DFT results

Compound	Space group	System	Theory	Remark	Result
copper aluminum diselenide (CuAlSe2)	Cm	same cell size and shape as CuAlS2	r²SCAN	-	median optical transition energy 5.863 eV
Pd4Au	I4/mmm	-	EAM (force field)	-	average volume per atom 15.2 Å^3/atom
CoNi3Ge2	P4mm	+2.4% biaxial strain in the (001) plane	r2SCAN-L	-	power reflection coefficient at 589 nm 58.32 %; real refractive index (589 nm) 2.822; 589 nm extinction coefficient 3.532; real refractive index (193 nm) 1.324; 193 nm extinction coefficient 1.882
RbCl2	I4/mmm	-	r2SCAN+D3(BJ)	-	computed band gap 2.64 eV
Hg3PbSSe3	P3m1	biaxially strained by -1.5% in the (0001) plane	PBEsol	-	E_strained − E_unstrained 3.130 meV per atom; half-trace of the in-plane stress tensor (compression negative) -1.089 GPa
Sc2GeO5	C2/c	[010] axis strained by +2%, remaining dimensions unchanged	HSE06	-	computed min. direct gap 6.048 eV
Y6GeTe3Se2	C2/m	-	MACE-MPA-0 (machine-learned potential)	-	isotropic shear modulus μ (Hill approximation) 34.07 GPa; polycrystalline Young's modulus (Hill) 86.02 GPa; Poisson's ratio (Voigt–Reuss–Hill average) 0.262; vL (polycrystal) 4.246 km/s; isotropic aggregate VS 2.410 km/s; θD from elastic constants 265.8 K
indium oxybromide (InOBr)	Pmmn	same cell size and shape as TlOBr	evGW@r2SCAN	-	computed band gap 4.22 eV
Lu3CuO6	P-1	-3% uniaxial strain along [010]	r²SCAN	-	E_strained − E_unstrained 11.49 meV per atom; stress along the uniaxial loading direction (positive for tension) -9.384 GPa
ordered Zr0.2Ti0.8O2	P-3m1	-	r²SCAN	doubtful	CBM effective mass 1.53 mₑ
BiInKCs	R3m	-	PBEsol	-	stiffness matrix element C13 7.81 GPa; stiffness matrix element C33 11.93 GPa; stiffness matrix element C44 10.21 GPa; Poisson's ratio (Voigt–Reuss–Hill average) 0.294; vL (polycrystal) 1.861 km/s; isotropic aggregate VS 1.006 km/s
CrTlF6	R-3	biaxially strained by -0.75% in the (0001) plane	PBEsol	-	maximum local spin moment 2.706 μB; magnetocrystalline anisotropy energy E_MCA (positive favors an easy axis) -0.006 meV per atom; uniaxial magnetocrystalline anisotropy constant Ku (positive for easy axis) -0.066 MJ/m³; mL (most magnetic element) -0.043 μB; E_strained − E_unstrained 0.474 meV per atom; half-trace of the in-plane stress tensor (compression negative) -0.261 GPa
Fe14CoNi	I4/mmm	+2% biaxial strain in the (001) plane, other dimensions held	PBEsol	-	average nearest-neighbor distance 2.451 Å; minimum first-shell coordination distance d_min of Ni 2.472 Å; maximum distance from Ni to its first-shell neighbors 2.472 Å
ZnHgPbTe3	I4mm	at a pressure of 3 GPa	r²SCAN	-	D(E) averaged from about 0.2 eV below to about 0.2 eV above EF 0.432 states/eV per atom
ordered Ga2Te0.75Se0.25	Amm2	-	mBEEF	-	D(E) averaged from about 0.4 eV below to about 0.4 eV above EF 0.287 states/eV per atom
Pd3Sr2O5	Cmmm	at a pressure of 15 GPa	OFR2	-	computed band gap 0.00 eV